compound; symmetry; case; method; calculated band gap [eV]
CsRb2KH4; P4/mmm; -4.5% biaxial strain in the (001) plane; revTPSS; 2.66
HfZr2Rh6Ga3; Immm; -; DFT-HSE06; 0.00
InYN2; I4_1/amd; lattice parameters set to ScInN2 values; DFT-r2SCAN; 2.25
antiperovskite Co4N; -; ε_[111] = -2%, uniaxial; PBEsol+DMFT; 0.00
SnAg4Pd; C2/m; -; HSEsol; 0.00
RbKMgH4; I4mm; at 5 GPa; DFT-r2SCAN; 4.20
SrBa2O3; Cmcm; -; r2SCAN+D3(BJ); 3.06
YbPt2Si2; I4/mmm; -; DFT-HSE06; 0.00